Simulation summary

When ordered Ge0.5Si0.5C (space group P-4m2, no. 115) is calculated with r2SCAN meta-GGA, the volume is 11.1 Å³/atom.

When ordered Mg0.25Cd0.75Sb2 (space group C222, no. 21) (temperature: 300) is calculated with r2SCAN+rVV10, the lattice thermal conductivity in its best direction at 300 K by the Boltzmann equation in r2SCAN is 1.88 W/(m K), the mean lattice thermal conductivity with one isotope of each element at 300 K by the Boltzmann equation in r2SCAN is 1.45 W/(m K), the share of the heat-carrying phonons' scattering that is by four-phonon collisions at 300 K by the Boltzmann equation in r2SCAN is 12.0 %, the free path beyond which half of the heat is carried at 300 K by the Boltzmann equation in r2SCAN is 58.1 nm, the lattice thermal conductivity along a at 300 K by the Boltzmann equation in r2SCAN is 1.12 W/(m K) and the lattice thermal conductivity along b at 300 K by the Boltzmann equation in r2SCAN is 1.33 W/(m K).

When the (011) surface of VO2(M1) (space group P21/c) is calculated with r2SCAN meta-GGA, the surface energy is 0.31 J/m2.

When Mg2N (space group R-3m, no. 166) (spin-orbit: if heavy) is calculated with phonons alone in r2SCAN, at 300 K, the phonon-limited resistivity at 300 K in r2SCAN, with any correction for spin-orbit coupling is 24.07 μΩ cm and the mean free path of electrons at 300 K in r2SCAN, with any correction for spin-orbit coupling is 8.9 nm.

We ran vdW-DF3-opt2 on Nb2TiS6 (space group P-3m1, no. 164) and found that its net moment is 0.00 μB/atom.

We ran r2SCAN, for the best-conducting or the mean polarisation on IrLaCa3 (space group P4/mmm, no. 123) (remark: above a zero of ε1 at 4.07 eV that is too damped to count) and found that its energy of the lowest plasmon for the best-conducting or the mean polarisation is 9.70 eV.

When As2Te2Se (space group P21/c, no. 14) is calculated with r2SCAN+D4, the volume is 29.6 Å³/atom.

We ran r2SCAN meta-GGA on ordered Sn0.2Si0.8 (space group Cmcm, no. 63) and found that its calculated band gap is 0.52 eV.

When ThFe4Sb12 (space group Im-3) is calculated with DFT (PBEsol), the volume is 21.6 Å³/atom.

When K4BC7SCl (space group P3m1, no. 156) is calculated with HSE06 hybrid DFT, the volume is 21.1 Å³/atom.

When SnAl2GaKP4 (space group P63mc, no. 186) (temperature: 300) is calculated with r2SCAN+rVV10, the lattice thermal conductivity in its best direction at 300 K by the Boltzmann equation in r2SCAN is 13.29 W/(m K), the mean lattice thermal conductivity with one isotope of each element at 300 K by the Boltzmann equation in r2SCAN is 10.09 W/(m K), the share of the heat-carrying phonons' scattering that is by four-phonon collisions at 300 K by the Boltzmann equation in r2SCAN is 10.6 %, the free path beyond which half of the heat is carried at 300 K by the Boltzmann equation in r2SCAN is 37.5 nm, the lattice thermal conductivity along a at 300 K by the Boltzmann equation in r2SCAN is 13.29 W/(m K) and the lattice thermal conductivity along b at 300 K by the Boltzmann equation in r2SCAN is 13.29 W/(m K).

When PdNa2S2 (space group Cmc21, no. 36) is calculated with r2SCAN with the gap of HSE06, with independent particles, the film's extinction coefficient k at 193 nm is 1.52 and the film's refractive index n at 193 nm is 1.90.

When Be15ZnO16 (space group P-4m2, no. 115) is calculated with r2SCAN meta-GGA, the net moment is 0.00 μB/atom.

We ran DFT (PBEsol) on WTi3C4 (space group C2/m, no. 12) and found that its volume is 9.9 Å³/atom.

We ran r2SCAN+DMFT at 600 K with no U on the anions on calcite-type VBO3 (space group R-3c) (double counting: following, bands: r2scan, kelvin: 600, wavelength: 633) and found that its reflectance at 633 nm by DMFT is 12 %, its absorption coefficient at 633 nm by DMFT is 3.1 per μm, its photon energy at which an insulator's absorption reaches 5 per μm by DMFT is 2.4 eV and its solar absorptance of a 200 nm film by DMFT is 36 %.

When the (110) surface of Li2CaO (space group P4/nmm) is calculated with r2SCAN meta-GGA, the surface energy is 0.56 J/m2.

We ran r2SCAN meta-GGA on CaScAuB3C3Bi(0001) surface (space group R3, no. 146) and found that its surface energy is 1.10 J/m2.

We ran r2SCAN meta-GGA on WYN3 (space group R-3, no. 148) and found that its shear modulus is 77 GPa and its Young's modulus is 204 GPa.

We ran PBEsol, with HSE06's band energies on tetragonal AgI (space group P4/nmm, no. 129) (carriers: both) and found that its acoustic phonons' share of the electrons' resistance, to the nearest 5% is 0.00 %, its electrons' density-of-states mass on HSE06's bands is 0.24 mₑ, its hole mobility from full matrix elements, along the best axis is 47 cm²/(V s), its hole mobility in the basal plane, where the crystal is tetragonal, trigonal or hexagonal is 47 cm²/(V s), its hole mobility along c, where the crystal is tetragonal, trigonal or hexagonal is 44 cm²/(V s) and its weighted hole mobility, the mobility times the density-of-states mass to the power 3/2 is 14 cm²/(V s).

Measurements on GaSbO4 (rutile, P42/mnm) find a density of 6.54 g/cm³. When GaSbO4 (space group Cmmm, no. 65) is calculated with HSE06 hybrid DFT, the calculated least direct gap is 3.16 eV, the calculated band gap with spin-orbit coupling is 3.16 eV, the density is 6.58 g/cm³ and the energy above competing phases is -99 meV/atom.

We ran r2SCAN meta-GGA on GaY2Si (space group Amm2, no. 38) and found that its bulk modulus is 82 GPa.

We ran r2SCAN meta-GGA on AlCuNi2 (space group I4/mmm, no. 139) and found that its density is 7.69 g/cm³, its energy above competing phases is 7 meV/atom, its cohesive energy is 4.57 eV/atom and its states at Fermi level is 0.30 per eV per atom.

When CuTa2Hf (space group P4/nmm, no. 129) is calculated with r2SCAN meta-GGA, the density is 14.42 g/cm³, the cohesive energy is 6.58 eV/atom and the states at Fermi level is 0.966 per eV per atom.

We ran r2SCAN meta-GGA on Zr5N4(130) surface (space group I4/m, no. 87) and found that its work function is 2.70 eV.

When LaMg2NbN4 (space group P3121) is calculated with r2SCAN meta-GGA, the net moment is 0.00 μB/atom.

We ran r2SCAN, of the electrons alone, at long wavelengths on Nb2BaO6 (space group R3m, no. 160) and found that its birefringence is 0.100 and its refractive index is 2.243.

When Cu3TlS2 (space group P-3m1, no. 164) is calculated with r2SCAN meta-GGA, the net moment is 0.00 μB/atom.

When Sr2Ba2AsPH2 (space group P21, no. 4) is calculated with DD-RSH-CAM with spin-orbit coupling, the calculated excess of the least direct gap over the band gap by DD-RSH-CAM is 0.15 eV.

When PtMg (space group P4/mmm, no. 123) is calculated with DFT (PBEsol), the bulk modulus is 138 GPa.

When CrB-type CaSi (space group Cmcm, no. 63) (spin-orbit: if heavy) is calculated with phonons alone in r2SCAN, at 300 K, the phonon-limited resistivity at 300 K in r2SCAN, with any correction for spin-orbit coupling is 36.95 μΩ cm and the mean free path of electrons at 300 K in r2SCAN, with any correction for spin-orbit coupling is 9.4 nm.

We ran r2SCAN+rVV10 on AgAl3As2Te2 (space group P-4m2) and found that its bulk modulus is 62 GPa.

When Si3C4 (space group Pna21, no. 33) is calculated with r2SCAN meta-GGA, the volume is 15.2 Å³/atom.